Computed values

formula	space group	theory	N(E) within ~0.4 eV of E_F [states/eV per atom]
Y₄Pd₃Ge	Pmm2, no. 25	r2SCAN+SOC	0.647